{"compound": "Sr3SiO(010) (Pnma) on top of HfZrO4(001) (P-1) [baddeleyite (001)]", "method": "r2SCAN+rVV10 with HSE06 band edges", "ΔEv (Sr3SiO relative to HfZrO4) [eV]": 5.01, "ΔEc (Sr3SiO relative to HfZrO4) [eV]": 0.324}